Computed values

According to DD-PBE0 on HSE06 geometries, the N–S complex (N_O–S_O) in zinc oxide (charge 0, spin 1/2, about Cs symmetry, nucleus: Zn with 3 O at 1.96 to 1.99 Å and 1 N at 1.97 Å, 1.97 Å from the atom with the most spin, mean of 2 alike) has a quadrupole coupling eQVzz/h of ⁶⁷Zn of 6.23 MHz and a net spin on the atom (in its Voronoi cell) of 0.028 electrons.
At the rev-vdW-DF2 level, an ordered monolayer of the thiol C10H5F17S (R-SH → RS* + ½ H2, R = 1H,1H,2H,2H-perfluorodecyl) on clean NiAl(110) surface (3.46 molecules per nm², 2 per cell) (remark: this kind of calculation missed its lab check; such tilts were far too large) shows a mean tilt of the tails from the surface normal of 35 degrees.
At the HSE06 level, F on O's site next to N on O's site in HfO2 in Pca21 (charge +1, spin 1/2, on the O site with 3 Hf at a mean 2.10 Å and the O site with 3 Hf at a mean 2.10 Å, about C1 symmetry, nucleus: Hf with 5 O at 2.03 to 2.20 Å, 1 N at 2.16 Å and 1 F at 2.34 Å, 2.16 Å from the atom with the most spin) (remark: the electron may be partly the host's own; the isotropic part lacks core polarization) shows an isotropic ¹⁷⁷Hf hyperfine coupling a of -17.0 MHz and an axial ¹⁷⁷Hf hyperfine coupling b (A∥ = a + 2b) of -0.76 MHz.
At the ωB97M-V//r2SCAN+rVV10 level, the reaction O-SiH2I* + H2O + H2O → O-SiH2(OH)* + HI + H2O (co-reactant's ligand exchange; following O-H* + SiH2I2 → O-SiH2I* + HI; the grafted Si is bonded to one O of the surface) on α-cristobalite SiO2(101) terminated by 4.9 non-geminal single silanol groups per nm² (1.63 nm² cell) (remark: r2SCAN+rVV10 missed its lab check on barriers; a higher saddle may lie on the way) shows an activation barrier (largest rise from a minimum to a saddle) of 0.69 eV.
According to r2SCAN+rVV10, one H2O molecule in amorphous phase of ZrSiO4 (at one cell's bottleneck, in a ring of 4 Zr, 2 Si and 6 O atoms, centred 2.03 Å from the nearest atom of the undisturbed glass, closest contact H to O 1.63 Å, at the transition state) (remark: a learned potential made the glass; for the intact gas, which may also react with the glass; a lower path may be missing) has a Bader charge of the molecule of -0.01 e, a longest bond length in the molecule of 0.978 Å, a largest displacement of an atom of the glass of 0.46 Å and a strain energy of the glass of 0.97 eV.
According to r2SCAN+rVV10, SiMe3Cl adsorbed on fluorinated α-Al2O3(1-102), with 8.2 terminal F and 8.2 bridging F per nm² (coverage 0.82 per nm², intact) (remark: the surface is metastable, as it has a lower form; a bond of the surface opens) has a net Bader charge on the adsorbate of 0.10 e and a vacuum level shift on adsorption of -2.71 eV.
According to HSE06 ΔSCF on r2SCAN+rVV10 geometries, a surface Zr atom (bonded to 6 O, and to O of the adsorbate; 1.4 Å below the adsorbate-free surface's top heavy atom; one of 3 alike) beside intact adsorbed W(CO)6 on bare, unpassivated (-111) surface of the monoclinic polymorph of ZrO2 (coverage 0.75 per nm²) (remark: its lab check passed, but had no case like this; less sure, as electrons probably drifted into a level that the hole pulls down; less sure for a transition metal in a compound) has a core-level Zr 3d5/2 binding-energy shift (relative to the substrate's own line) of 0.04 eV.
At the r2SCAN-D4/SMD//B3LYP-D4 level, the aqueous cleavage of the Si-N bond of Si(NH2)3-NH2 (a cluster model of silicon nitride) by HF (4 further explicit waters, etchant at 1 mol/L, associative path) (remark: this method missed its lab check) shows a Gibbs energy of the reactant complex relative to the separated reactants (25 °C) of -11.3 kJ/mol, a Gibbs energy of the first transition state relative to the separated reactants (Si-F forms, 25 °C) of 7.0 kJ/mol, a Gibbs energy of the intermediate relative to the separated reactants (adduct, 25 °C) of -54.3 kJ/mol, a Gibbs energy of the second transition state relative to the separated reactants (Si-N breaks, 25 °C) of -31.0 kJ/mol and a Gibbs energy of the product complex relative to the separated reactants (25 °C) of -105.4 kJ/mol.
According to r2SCAN+rVV10//rev-vdW-DF2, the reaction Hf(CH3)2Cp2* → Hf(CH3)2(Cp)* + (Cp)* on Si-terminated HfSi(210) (axes b < c < a) (remark: the same calculation in rev-vdW-DF2 missed its lab check; DFT didn't follow the whole path) has an activation barrier from the adsorbed reactant of 1.24 eV and an energy of the transition state relative to the gas-phase reactant of -0.16 eV.
According to r2SCAN+rVV10, CO adsorbed on the Pt(111)(2×2)-O surface with O in fcc hollows at 1/4 ML (coverage 0.94 per nm², intact) (remark: at best metastable, as a reacted form is lower in r2SCAN+rVV10; a bond of the surface opens) has a deformation energy of the surface of 2.30 eV, a deformation energy of the adsorbate of 0.24 eV, an interaction energy of the deformed adsorbate and surface of -4.38 eV, a nonlocal dispersion term of the adsorption energy of -0.14 eV, a zero-point energy change on adsorption of 0.11 eV and a highest harmonic wavenumber of the adsorbate of 1790 cm-1.
According to PBEsol on HSE06 geometries, the Sn–vacancy complex (Sn_Ga–V_Ga) in gallium nitride (charge +1, spin 3/2, about Cs symmetry, nucleus: Ga with 4 N at 1.93 to 1.95 Å, 1.93 Å from the atom with the most spin, mean of 2 alike, the lower in isotropic coupling's size of 2 such) (remark: the ground state is unsure) has a quadrupole coupling eQVzz/h of ⁶⁹Ga of 10.3 MHz and a net spin on the atom (in its Voronoi cell) of -0.002 electrons.
According to LDA, a bilayer of GaSe-type GaInSe2 (Se-Ga-In-Se from the bottom) on GaSe-type GaInSe2 (Se-In-Ga-Se from the bottom) sliding from AbbA BccB to AbbA CaaC stacking (sites lettered from the bottom, anions in capitals) (remark: not checked against measurements) has an energy of a shear domain wall (Frenkel-Kontorova model) of 0.725 eV/nm, an energy of a tensile domain wall (Frenkel-Kontorova model) of 1.194 eV/nm and a width of a tensile domain wall (Frenkel-Kontorova model) of 5.73 nm.
According to HSE06 ΔSCF, an O atom (bonded to 1 Al at 1.78 Å, 1 Ga at 1.87 Å and 1 In at 2.35 Å; bonded to the added Al; 3.9 Å into the amorphous InGa3Zn2O8 from the interface) at Al on Ga's site (charge 0; 2.1 Å into the amorphous InGa3Zn2O8 from the interface) in a stack of amorphous Al2O3 on amorphous InGa3Zn2O8 (remark: atoms' shifts narrowly missed their lab check; one small model of the interface) has a core-level O 1s binding-energy shift (relative to the same atom without the defect) of -0.08 eV.
At the HSE06+rVV10 on r2SCAN+rVV10 geometries level, Zn adatom on free-standing 1H-MoTe2 monolayer with a Mo monovacancy (remark: the same calculation in r2SCAN+rVV10 missed its lab check) shows a binding energy (at its deepest site, against the free atom, positive if bound) of 2.54 eV, an energy relative to the free atom (at the transition state for passing through) of -0.20 eV, an energy relative to an adatom on the pristine sheet (at its deepest site) of -2.28 eV and an energy relative to an adatom on the pristine sheet (at the transition state for passing through) of 0.05 eV.
According to PBE0-D3(BJ)//ωB97X-D3(BJ), the gas-phase protolysis Pt(MeCp)(CH3)3 + HBr → Pt(MeCp)(CH3)2Br + CH4 (remark: the same calculation in ωB97M-V missed its lab check on transition metals' reaction enthalpies) has a reaction enthalpy at 298 K of -102.3 kJ/mol.
According to optB88-vdW on rev-vdW-DF2 geometries, an ordered monolayer of the thiol C12H26S (R-SH → RS* + ½ H2, R = dodecyl) on clean ZrN(100) surface (remark: not checked against measurements; a small difference, which magnifies errors) has a reaction energy per added molecule (on going from 3.18 to 3.82 per nm², negative if favourable) of -3.7 eV and a reaction energy per added molecule (on going from 3.82 to 4.77 per nm², negative if favourable) of -2.9 eV.